DFT results

optPBE-vdW run on YCrFeCoC (space group Pmmm), -4.5% biaxial strain in the (001) plane, other dimensions held finished: density of states within about 0.2 eV of the Fermi level = 0.747 states/eV per atom, spin polarisation near the Fermi level = -19.60 %, largest spin moment on one atom = 1.093 μB
PET-OMAD-S (machine-learned potential) run on rhombohedral Pd3Al2Sn3 (space group R-3m) finished: shear modulus (Hill average) = 32.60 GPa, Young's modulus (Hill average) = 88.13 GPa, elastic constant C11 = 113.4 GPa, elastic constant C12 = 71.47 GPa, elastic constant C13 = 95.15 GPa, elastic constant C33 = 203.4 GPa
r2SCAN+rVV10 run on Sc6Sn2S (space group P-3m1) finished: density of states within about 0.2 eV of the Fermi level = 0.931 states/eV per atom
GAM run on In4GaP4Sb (space group Imm2) finished: lowest optical phonon at the zone centre (negative if imaginary) = 39.49 cm⁻¹